DFT results

r²SCAN shifted to the HSE06 gap predicts that Ca3Ge2P4 (P21/c) has a n(0) of 3.03, an ion-clamped dielectric constant of 9.16, an optical constant n at 589 nm of 3.71, a birefringence Δn at long wavelengths of 0.135, an optical birefringence at 589 nm of 0.257 and a direct absorption onset at α = 1 μm⁻¹ of 2.01 eV.

r²SCAN+rVV10 shifted to the HSE06 gap gives Cs3SbS4·H2O (P21/c) a n(0) of 1.93, an ion-clamped dielectric constant of 3.72, an optical constant n at 589 nm of 2.00, a birefringence Δn at long wavelengths of 0.021, an optical birefringence at 589 nm of 0.024 and a reciprocal dispersive power of 18.